First-principles data

Calculations on the band of the skeletal bend at CH bonded to two C and Ir (mixed with the antisymmetric Ir-C stretch of CH bonded to two C and Ir; the 2nd highest in wavenumber of 4 such; 2 modes per cell) at the reacting site after the step O-H* + Ir(MeCp)(chd) → O-Ir(chd)* + MeCpH (chd = 1,3-cyclohexadiene) on α-cristobalite SiO2(101) with a single-silanol density of 4.9 nm⁻² (1.6 nm² cell) with rev-vdW-DF2 (remark: such values missed their lab check in r2SCAN+rVV10; the product may have lower forms; less sure, as it couples to atoms that were held) yield an intensity-weighted ⟨ν̃_harm⟩ of 600 cm^-1.